When Ta10W8CoRu in I4/mmm is calculated with vdW-DF2 (remark: doubtful: it includes the strain energy of another functional's geometry), the energy of mixing from Ta5W4Ru and Ta5W4Co in the P4/mmm structure is 5.229 meV/atom.